First-principles data

## wurtzite gallium(III) nitride, +1.6% biaxial strain parallel to (11-20)
PBE0@PBE results
calculated band gap Eg: 3.54 eV
lab value: unstrained GaN (wurtzite, P63mc): band gap 3.4 eV (at Γ)

## SnTi3Se8 (P-4, No. 81)
LDA results
formation energy from the elements: -0.67 eV/atom